Simulation summary

[r²SCAN+rVV10] Tl2BaUCl8 in Pmmm: electron DOS mass m_de = 13 m_0, CB effective density of states at 300 K = 1.1e+21 cm^-3, energy of the next same-spin conduction band above the lowest conduction band = 0.00 eV, energy separation to the opposite-spin conduction band minimum = 0.94 eV, hole mass = 3.2 m_0, m_h* (DOS) = 1.7 m_0
[DFT-r2SCAN] La2Pt4AuGe3 in P-4m2: CIELAB lightness L* = 73, a* = -2, b* = 2, C* (CIELAB color) = 3